Calculated properties

Task: estimate the PBEsol result for ordered Sn₀.₅Si₀.₅O₂ in I4̄m2, #119.
Answer: mean electron mass 0.31 electron masses

Q: What does PBEsol give for Bi₂Pt₂Rb₃CsSb₂ in Cm, #8 (2/2 superlattice) (remark: doubtful: it relaxed to a cell whose proportions differ from the given one's by over 8%)?
A: The energy of formation is -0.40 eV per atom.